Simulation summary

* OH-terminated α-cristobalite SiO2(101) with 4.9 single Si-OH groups per nm², band of the O-H stretch of hydrogen-bonded OH bonded to Ge (mixed with the O-H stretch of hydrogen-bonded OH bonded to Si; the lower in wavenumber of 2 such; one mode per cell) at the reacting site before the step Ge-O-H* + Hf(NMe2)4 → Ge-O-Hf(NMe2)3* + HNMe2 (earlier: GeCl4 binds at O-H and loses Cl as HCl, then H2O replaces the grafted group's Cl with OH, releasing HCl (three times)), 1.6 nm² cell: r2SCAN+rVV10 average length of the stretching bonds 0.984 Å, bond-projected interatomic force constant in Cartesian coordinates 39.5 eV/Å², H···O hydrogen-bond length 1.74 Å